## tetragonal CdCuOS (space group P4/nmm)
r2SCAN+SOC results
calculated electronic band gap: 0.00 eV